Computed values

Formula  Space group  System  Method  Result
ordered Hf0.75Ti0.25Ir  Imm2  under biaxial strain of -1% in the (100) plane  MACE-MPA-0 (machine-learned potential)  energy difference ΔE with respect to the unstrained lattice 3.134 meV per atom; half-trace of the in-plane stress tensor (compression negative) -2.845 GPa
RbNaS  P4/nmm  -1% uniaxial strain along [001]  DFT (PBEsol)  energy difference ΔE with respect to the unstrained lattice 0.240 meV per atom; σ (uniaxial, tension positive) -0.245 GPa
rhombohedral dibismuth triselenide  -  uniaxially strained by -4.5% along [0001], zero transverse strain  DFT-LDA  energy difference ΔE with respect to the unstrained lattice 12.25 meV per atom; σ (uniaxial, tension positive) -3.495 GPa
ordered Sn0.4Ge0.2Si0.4  R-3m  under biaxial strain of +1.6% in the (0001) plane  PET-MAD-S 1.6 (machine-learned potential)  energy difference ΔE with respect to the unstrained lattice 4.572 meV per atom; half-trace of the in-plane stress tensor (compression negative) 1.740 GPa
zinc-blende gallium mononitride  -  uniaxially strained by +3% along [111]  DFT (PBEsol)  energy difference ΔE with respect to the unstrained lattice 10.67 meV per atom; σ (uniaxial, tension positive) 10.51 GPa
plumbic oxide (PbO2)  I4/m  uniaxially strained by -3% along [110]  CHGNet 0.3.0 (machine-learned potential)  energy difference ΔE with respect to the unstrained lattice -0.647 meV per atom; σ (uniaxial, tension positive) -0.100 GPa
GaAl2PAs2  I-4m2  +2% uniaxial strain along [001], other dimensions held  DFT (r2SCAN)  energy difference ΔE with respect to the unstrained lattice 3.250 meV per atom; σ (uniaxial, tension positive) 2.409 GPa
Ba2Er2O5  C2/m  under biaxial strain of +1.5% in the (010) plane  rigid-ion Morse (force field)  energy difference ΔE with respect to the unstrained lattice 3.427 meV per atom; half-trace of the in-plane stress tensor (compression negative) 2.085 GPa
Na2PbHgCl6  R3  -1.5% uniaxial strain along [1-100]  DFT (r2SCAN)  energy difference ΔE with respect to the unstrained lattice 0.380 meV per atom; σ (uniaxial, tension positive) -0.300 GPa
Ba2BiNbO6  R-3  -1% biaxial strain in the (0001) plane  r2SCAN+D3(BJ)-ATM  energy difference ΔE with respect to the unstrained lattice 2.300 meV per atom; half-trace of the in-plane stress tensor (compression negative) -2.339 GPa
AlBN2  R3m  uniaxially strained by +1.5% along [0001], zero transverse strain  DFT (PBEsol)  energy difference ΔE with respect to the unstrained lattice 3.775 meV per atom; σ (uniaxial, tension positive) 9.921 GPa
ferroelectric lithium metatantalate  R3c  under biaxial strain of +3% in the (0001) plane  PET-OMat-S+D3(BJ) (machine-learned potential)  energy difference ΔE with respect to the unstrained lattice 12.92 meV per atom; half-trace of the in-plane stress tensor (compression negative) 6.190 GPa
α-gallium sesquioxide  R-3c  under biaxial strain of +2% in the (10-10) plane  PET-OMAD-S (machine-learned potential)  energy difference ΔE with respect to the unstrained lattice 8.432 meV per atom; half-trace of the in-plane stress tensor (compression negative) 6.779 GPa
BaBeCaSb2  Cmc21  under biaxial strain of -0.8% in the (100) plane  DFT (PBEsol)  energy difference ΔE with respect to the unstrained lattice 0.824 meV per atom; half-trace of the in-plane stress tensor (compression negative) -0.576 GPa
ordered Ga0.75Al0.25N  R3m  uniaxially strained by +0.8% along [11-20]  PET-OMat-S (machine-learned potential)  energy difference ΔE with respect to the unstrained lattice 0.674 meV per atom; σ (uniaxial, tension positive) 2.304 GPa
ordered InP0.8Sb0.2  I-4m2  under biaxial strain of -2% in the (001) plane  PET-OMAD-S (machine-learned potential)  energy difference ΔE with respect to the unstrained lattice 5.232 meV per atom; half-trace of the in-plane stress tensor (compression negative) -1.552 GPa
Al3AsP2  Imm2  under biaxial strain of +1% in the (100) plane  GFN1-xTB (tight binding)  energy difference ΔE with respect to the unstrained lattice 1.828 meV per atom; half-trace of the in-plane stress tensor (compression negative) 1.348 GPa
L12 Pd3Ti  -  uniaxially strained by +3% along [111], zero transverse strain  DFT (r2SCAN)  energy difference ΔE with respect to the unstrained lattice 13.50 meV per atom; σ (uniaxial, tension positive) 9.374 GPa
tantalum monophosphide (TaP)  I41md  under biaxial strain of +0.8% in the (001) plane  DFT-LDA  energy difference ΔE with respect to the unstrained lattice 2.637 meV per atom; half-trace of the in-plane stress tensor (compression negative) 3.331 GPa
Ag10AuPt  Fmmm  under biaxial strain of +3% in the (100) plane  MACE-MPA-0 (machine-learned potential)  energy difference ΔE with respect to the unstrained lattice 14.66 meV per atom; half-trace of the in-plane stress tensor (compression negative) 4.248 GPa
CdHgSe3Zn  Cc  uniaxially strained by +2% along [010], zero transverse strain  Stillinger-Weber (force field)  energy difference ΔE with respect to the unstrained lattice 2.961 meV per atom; σ (uniaxial, tension positive) 1.827 GPa
indium(II) sulfide (InS)  Pnnm  under biaxial strain of -0.8% in the (001) plane  PET-MAD-S 1.6+D3(BJ) (machine-learned potential)  energy difference ΔE with respect to the unstrained lattice 0.993 meV per atom; half-trace of the in-plane stress tensor (compression negative) -0.849 GPa
MgCu2SiS4  Pmn21  -3.6% biaxial strain in the (010) plane, other dimensions held  DFT (r2SCAN)  energy difference ΔE with respect to the unstrained lattice 30.64 meV per atom; half-trace of the in-plane stress tensor (compression negative) -7.844 GPa
BBe2F2FrO3  R32  under biaxial strain of +2% in the (0001) plane  DFT (r2SCAN)  energy difference ΔE with respect to the unstrained lattice 7.493 meV per atom; half-trace of the in-plane stress tensor (compression negative) 4.194 GPa
GaIn3SSe3  Cm  uniaxially strained by +0.5% along [001]  rVV10  energy difference ΔE with respect to the unstrained lattice 0.124 meV per atom; σ (uniaxial, tension positive) 0.276 GPa
MgSe4SiTl2  I-42m  (001) in-plane biaxial strain of +2%, no out-of-plane cell relaxation  DFT (PBEsol)  energy difference ΔE with respect to the unstrained lattice 4.024 meV per atom; half-trace of the in-plane stress tensor (compression negative) 1.194 GPa
AlN  Fm-3m  +1% biaxial strain in the (001) plane  vdW-DF3-opt1  energy difference ΔE with respect to the unstrained lattice 2.414 meV per atom; half-trace of the in-plane stress tensor (compression negative) 4.621 GPa
wurtzite CdS  P63mc  +1% uniaxial strain along [0001]  DFT (r2SCAN)  energy difference ΔE with respect to the unstrained lattice 0.515 meV per atom; σ (uniaxial, tension positive) 0.654 GPa
IrAgCu3  Cm  +1.2% biaxial strain in the (001) plane  PET-OMAD-S (machine-learned potential)  energy difference ΔE with respect to the unstrained lattice 4.078 meV per atom; half-trace of the in-plane stress tensor (compression negative) 4.046 GPa
CdHg4SeTe4  R3m  under biaxial strain of +4.5% in the (11-20) plane  Stillinger-Weber (force field)  energy difference ΔE with respect to the unstrained lattice 27.16 meV per atom; half-trace of the in-plane stress tensor (compression negative) 2.837 GPa
GdVO4  P4/nbm  -1% uniaxial strain along [110]  MACE-MPA-0+D3(BJ) (machine-learned potential)  energy difference ΔE with respect to the unstrained lattice 0.525 meV per atom; σ (uniaxial, tension positive) -1.371 GPa
CoFe2Ir6  P-31m  under biaxial strain of +1.5% in the (0001) plane  PET-OMat-S (machine-learned potential)  energy difference ΔE with respect to the unstrained lattice 10.88 meV per atom; half-trace of the in-plane stress tensor (compression negative) 8.299 GPa